crystal, symmetry, system, method, result
Ba3Ti2SnO9, Cmm2, "+2.4% uniaxial strain along [010], other dimensions held", SevenNet-l3i5 (machine-learned potential), "energy relative to the unstrained cell 6.653 meV/atom; uniaxial stress, positive in tension 6.274 GPa"
YGaIn2N4, Pm, -1% [001] uniaxial strain, GGA-PBEsol, volume 14.8 Å³/atom